Relaxed structures from a DFT study of S on O's site in MgZnO2 (Pmc21)

They can include metastable forms and reference structures, such as a clean host or a free molecule. Learned potentials proposed many of the starting structures, and made any amorphous part.

A periodic cell (Mg16O31SZn16, charge +1, net moment 1 μB), relaxed in HSE06:
64
Lattice="-6.5291 5.614 5.1527 -6.5291 5.614 -5.1527 -6.5291 -5.614 5.1527" pbc="T T T"
Mg -6.529 4.317 -2.751
Mg -9.768 4.66 -2.574
O -8.18 3.682 -1.994
O -4.878 3.68 -1.994
O -9.773 6.553 -1.986
Mg -9.772 0.938 -0.01
Mg -3.288 0.938 -0.009
Mg -6.53 0.956 -0.014
Zn -8.131 3.744 -0.002
Zn -4.929 3.744 -0.002
Zn -11.423 3.811 -0.019
Mg -13.059 6.566 0.004
Mg -9.77 6.581 0.003
Zn -11.369 9.326 -0.018
O -11.411 1.891 0.51
O -13.059 10.267 0.478
O -8.161 1.853 0.588
O -4.899 1.853 0.589
O -13.059 4.7 0.619
O -9.768 4.706 0.58
O -11.421 7.458 0.584
O -6.53 4.619 0.742
Zn -14.905 2.053 2.431
Zn -11.212 2.052 2.43
Mg -6.53 -0.938 2.544
Mg -9.753 4.697 2.546
Mg -9.82 -0.954 2.578
Zn -8.133 1.858 2.555
Zn -4.926 1.858 2.555
Mg -13.059 4.669 2.586
Zn -14.713 7.418 2.567
Zn -11.405 7.417 2.567
Mg -6.53 4.583 2.705
O -8.163 -1.8 3.167
O -4.896 -1.8 3.167
O -9.815 0.939 3.166
O -6.53 0.919 3.182
O -8.199 3.712 3.17
O -4.861 3.712 3.17
O -14.731 3.817 3.156
O -11.388 3.817 3.155
O -16.332 6.524 3.194
O -13.059 6.535 3.171
O -9.785 6.523 3.195
S -13.059 0.927 3.284
Mg -6.53 -4.662 5.116
Zn -8.166 -1.803 5.134
Zn -8.22 3.712 5.135
Mg -9.819 0.967 5.156
Zn -14.694 3.749 5.154
Zn -11.424 3.749 5.154
O -8.177 -3.723 5.663
O -9.821 -0.907 5.732
Mg -13.059 0.944 5.735
O -8.168 1.844 5.737
O -13.059 4.696 5.728
O -14.736 1.908 5.832
O -11.383 1.908 5.832
O -16.325 4.7 5.769
O -9.793 4.7 5.769
Mg -9.836 -0.916 7.699
Zn -14.749 1.939 7.818
Zn -11.369 1.939 7.818
O -13.059 0.927 8.234

A periodic cell (Mg16O31SZn16, charge +4), relaxed in DD-RSH-CAM with forces of up to 0.10 eV/Å left:
64
Lattice="-6.5291 5.614 5.1527 -6.5291 5.614 -5.1527 -6.5291 -5.614 5.1527" pbc="T T T"
Mg -6.515 4.226 -2.736
Mg -9.72 4.702 -2.517
O -8.159 3.728 -1.972
O -4.865 3.713 -1.996
O -9.764 6.54 -1.922
Mg -9.601 0.822 -0.197
Mg -6.53 0.992 0.003
Mg -3.256 0.954 0.025
Zn -8.168 3.735 0.012
Zn -4.913 3.703 -0.011
Zn -11.446 3.848 -0.044
Mg -13.042 6.585 0.008
Mg -9.81 6.558 0.04
Zn -11.379 9.319 -0.027
O -11.387 1.787 0.202
O -4.879 1.824 0.609
O -8.177 1.855 0.565
O -6.529 4.636 0.649
O -13.057 4.695 0.613
O -9.827 4.663 0.628
O -11.429 7.472 0.627
O -13.05 10.307 0.566
Zn -10.973 1.38 1.979
Zn -8.058 1.836 2.53
Zn -15.016 2.087 2.481
Mg -13.239 4.807 2.535
Zn -14.721 7.48 2.519
Mg -9.732 -1.1 2.555
Mg -6.608 -0.917 2.626
Zn -4.908 1.826 2.589
Mg -6.54 4.479 2.612
Mg -9.763 4.641 2.567
Zn -11.412 7.414 2.594
O -4.901 -1.81 3.048
O -16.332 6.522 3.046
O -9.627 0.772 3.087
O -14.793 3.851 3.146
O -8.134 -1.926 3.222
O -6.5 0.912 3.217
O -8.213 3.695 3.167
O -4.888 3.705 3.167
O -9.828 6.441 3.237
O -13.093 6.588 3.193
O -11.646 3.726 3.339
S -12.241 2.296 3.644
Mg -6.611 -4.739 5.021
Mg -9.687 0.862 5.016
O -11.58 1.891 5.03
Zn -14.725 3.709 5.14
Zn -8.172 3.705 5.125
Zn -8.162 -1.859 5.171
Zn -11.432 4.056 5.585
O -9.823 -0.93 5.702
O -8.181 1.848 5.71
O -8.122 -3.773 5.759
O -14.747 1.871 5.82
O -16.335 4.696 5.76
O -13.15 4.725 5.802
O -9.722 4.712 5.818
Mg -13.132 0.901 5.987
Mg -9.898 -0.932 7.639
Zn -14.846 1.881 7.797
O -13.055 0.88 8.077
Zn -11.401 1.909 8.263

A periodic cell (Mg16O31SZn16, charge +3, net moment 1 μB), relaxed in DD-RSH-CAM with forces of up to 0.25 eV/Å left:
64
Lattice="-6.5291 5.614 5.1527 -6.5291 5.614 -5.1527 -6.5291 -5.614 5.1527" pbc="T T T"
Mg -6.529 4.095 -2.997
O -8.198 3.648 -2.11
O -4.861 3.648 -2.11
O -9.806 6.535 -1.964
O -6.53 5.256 -0.269
Zn -8.363 3.626 -0.184
Zn -4.695 3.626 -0.184
Mg -9.778 0.921 0.033
Mg -6.529 0.944 0.001
Mg -3.28 0.921 0.034
Zn -11.445 3.816 0.039
Mg -9.768 6.568 0.007
Zn -11.231 9.259 -0.027
O -13.058 10.274 0.261
O -11.426 1.875 0.601
O -8.154 1.886 0.577
O -4.904 1.886 0.577
O -13.058 4.711 0.649
O -9.745 4.699 0.597
O -11.427 7.439 0.592
Zn -14.994 2.063 2.498
Zn -11.123 2.062 2.498
Mg -9.784 -0.933 2.56
Mg -6.529 -0.934 2.589
Mg -3.275 -0.933 2.56
Zn -8.112 1.855 2.561
Zn -4.946 1.855 2.562
Mg -13.058 4.666 2.601
Mg -9.756 4.697 2.562
Zn -14.713 7.336 2.563
Zn -11.404 7.336 2.563
O -8.168 -1.791 3.234
O -4.89 -1.791 3.234
O -9.781 0.922 3.188
O -6.529 0.921 3.183
O -8.203 3.718 3.156
O -4.855 3.718 3.157
O -14.717 3.8 3.173
O -11.4 3.8 3.173
O -13.058 6.518 3.197
Mg -6.529 4.606 3.337
O -16.322 6.498 3.251
O -9.794 6.498 3.251
S -13.058 0.473 3.554
Mg -6.529 -4.572 5.122
Mg -6.529 0.939 5.141
Zn -8.357 3.645 5.126
Zn -8.143 -1.798 5.191
Mg -9.819 0.954 5.16
Zn -14.668 3.771 5.171
Zn -11.448 3.771 5.171
O -9.842 -0.915 5.749
O -8.16 1.825 5.744
O -8.162 -3.739 5.753
O -16.299 4.706 5.777
O -13.058 4.703 5.777
O -9.817 4.706 5.777
O -14.774 1.938 5.88
O -11.343 1.938 5.88
Mg -13.058 1.174 6.128
Mg -9.831 -0.917 7.715
Zn -14.861 1.99 7.864
Zn -11.256 1.99 7.864
O -13.058 0.943 8.163

A periodic cell (Mg16O31SZn16, charge +2), relaxed in DD-RSH-CAM with forces of up to 0.22 eV/Å left:
64
Lattice="-6.5291 5.614 5.1527 -6.5291 5.614 -5.1527 -6.5291 -5.614 5.1527" pbc="T T T"
Mg -6.529 4.205 -2.968
O -8.201 3.644 -2.151
O -4.857 3.644 -2.151
O -9.879 6.537 -1.967
O -6.529 5.203 -0.296
Zn -8.25 3.74 -0.204
Zn -4.808 3.74 -0.204
Mg -9.765 0.962 0.042
Mg -6.529 0.963 -0.006
Mg -3.294 0.962 0.042
Mg -9.776 6.568 -0.001
Zn -11.227 9.274 -0.006
Zn -11.424 3.797 0.054
O -13.058 10.276 0.254
O -8.132 1.948 0.546
O -4.926 1.947 0.546
O -11.425 1.873 0.621
O -13.058 4.705 0.639
O -9.735 4.706 0.592
O -11.429 7.442 0.585
Zn -8.109 1.883 2.538
Zn -4.949 1.883 2.538
Mg -9.776 -0.928 2.566
Mg -6.529 -0.932 2.602
Mg -3.283 -0.928 2.566
Zn -14.898 1.936 2.587
Zn -11.219 1.936 2.587
Mg -13.058 4.637 2.594
Mg -9.766 4.672 2.56
Zn -14.707 7.343 2.561
Zn -11.409 7.343 2.561
O -8.165 -1.807 3.235
O -4.893 -1.807 3.235
O -9.708 0.924 3.186
O -6.529 0.933 3.17
O -8.194 3.736 3.174
O -4.864 3.736 3.174
O -14.716 3.763 3.162
O -11.4 3.763 3.162
O -13.058 6.495 3.191
Mg -6.529 4.627 3.339
O -16.315 6.487 3.251
O -9.801 6.487 3.251
S -13.058 0.566 3.488
Mg -6.529 -4.567 5.14
Mg -6.529 0.937 5.13
Zn -8.36 3.66 5.146
Zn -8.164 -1.817 5.207
Mg -9.811 0.954 5.151
Zn -14.664 3.772 5.156
Zn -11.453 3.771 5.156
O -9.853 -0.908 5.745
O -8.159 1.828 5.738
O -8.163 -3.741 5.773
O -16.28 4.727 5.775
O -13.058 4.717 5.781
O -9.837 4.727 5.775
O -14.776 1.942 5.88
O -11.34 1.942 5.88
Mg -13.058 1.136 6.058
Mg -9.821 -0.941 7.713
Zn -14.859 1.973 7.855
Zn -11.258 1.973 7.855
O -13.058 0.948 8.153

A periodic cell (Mg16O31SZn16), relaxed in DD-RSH-CAM:
64
Lattice="-6.5291 5.614 5.1527 -6.5291 5.614 -5.1527 -6.5291 -5.614 5.1527" pbc="T T T"
Mg -6.53 4.349 -2.726
Mg -9.774 4.679 -2.572
O -8.186 3.669 -2.004
O -4.874 3.669 -2.004
O -9.859 6.553 -1.982
Mg -9.766 0.937 -0.012
Mg -6.53 0.94 -0.027
Mg -3.294 0.937 -0.012
Zn -8.13 3.749 -0.008
Zn -4.93 3.75 -0.008
Zn -11.416 3.8 -0.02
Mg -9.772 6.579 -0.014
Zn -11.378 9.328 -0.024
Mg -13.059 0.956 0.052
O -11.377 1.9 0.501
O -13.059 10.244 0.496
O -8.146 1.853 0.57
O -4.914 1.853 0.57
O -13.059 4.698 0.615
O -9.764 4.713 0.583
O -11.421 7.453 0.582
O -6.53 4.65 0.732
Zn -14.909 2.006 2.469
Zn -11.209 2.006 2.469
Mg -9.751 4.701 2.546
Mg -9.816 -0.935 2.581
Mg -6.53 -0.933 2.553
Zn -8.118 1.867 2.552
Zn -4.942 1.867 2.553
Mg -13.059 4.643 2.581
Zn -14.715 7.411 2.566
Zn -11.403 7.411 2.566
Mg -6.53 4.637 2.69
O -8.164 -1.805 3.162
O -4.896 -1.805 3.162
S -13.059 0.941 3.19
O -9.73 0.939 3.171
O -6.53 0.915 3.187
O -8.181 3.737 3.159
O -4.879 3.737 3.159
O -14.749 3.828 3.153
O -11.369 3.829 3.153
O -16.334 6.52 3.196
O -13.059 6.514 3.166
O -9.784 6.52 3.196
Zn -8.173 -1.814 5.133
Mg -9.818 0.965 5.139
Zn -8.211 3.714 5.128
Mg -6.53 0.946 5.152
Zn -14.697 3.74 5.152
Zn -11.421 3.74 5.152
Mg -13.059 0.956 5.564
O -8.212 -3.714 5.654
O -9.825 -0.9 5.735
O -8.168 1.839 5.734
O -13.059 4.693 5.737
O -14.732 1.896 5.844
O -11.386 1.896 5.845
O -16.328 4.699 5.769
O -9.79 4.699 5.768
Mg -9.838 -0.913 7.698
Zn -14.722 1.919 7.826
Zn -11.396 1.919 7.826
O -13.059 0.934 8.327

A periodic cell (Mg16O31SZn16, charge +1, net moment 1 μB), relaxed in DD-RSH-CAM with forces of up to 0.11 eV/Å left:
64
Lattice="-6.5291 5.614 5.1527 -6.5291 5.614 -5.1527 -6.5291 -5.614 5.1527" pbc="T T T"
Mg -6.529 4.299 -2.754
Mg -9.764 4.672 -2.579
O -8.179 3.682 -2.002
O -4.879 3.681 -2.002
O -9.766 6.557 -1.983
Mg -9.771 0.929 -0.012
Mg -3.289 0.929 -0.012
Mg -6.53 0.951 -0.012
Zn -8.133 3.743 0
Zn -4.926 3.743 0
Zn -11.424 3.815 -0.028
Mg -13.059 6.563 0.002
Mg -9.765 6.573 0.003
Zn -11.369 9.324 -0.021
O -11.41 1.888 0.497
O -13.059 10.259 0.488
O -8.163 1.848 0.586
O -4.897 1.848 0.586
O -13.059 4.703 0.62
O -9.77 4.705 0.59
O -11.418 7.451 0.581
O -6.53 4.619 0.752
Zn -14.946 2.085 2.404
Zn -11.17 2.085 2.403
Mg -6.53 -0.929 2.547
Mg -9.825 -0.942 2.574
Zn -8.131 1.854 2.559
Zn -4.928 1.854 2.559
Mg -13.059 4.678 2.583
Mg -9.751 4.711 2.553
Zn -14.716 7.414 2.568
Zn -11.401 7.413 2.568
Mg -6.53 4.581 2.702
O -8.168 -1.79 3.16
O -4.891 -1.789 3.16
O -9.823 0.943 3.17
O -6.53 0.918 3.188
O -8.199 3.718 3.166
O -4.86 3.718 3.166
O -14.732 3.828 3.151
O -11.386 3.827 3.15
O -16.334 6.526 3.2
O -13.059 6.536 3.176
O -9.784 6.525 3.201
S -13.06 0.894 3.308
Mg -6.53 -4.673 5.114
Zn -8.165 -1.799 5.125
Zn -8.22 3.711 5.132
Mg -9.824 0.959 5.156
Zn -14.689 3.744 5.158
Zn -11.429 3.744 5.158
O -8.179 -3.725 5.65
O -9.819 -0.909 5.743
O -8.171 1.837 5.734
O -13.059 4.698 5.735
Mg -13.059 0.937 5.761
O -14.732 1.896 5.84
O -11.387 1.896 5.84
O -16.323 4.697 5.768
O -9.796 4.696 5.767
Mg -9.838 -0.903 7.705
Zn -14.751 1.943 7.823
Zn -11.367 1.943 7.823
O -13.059 0.923 8.23
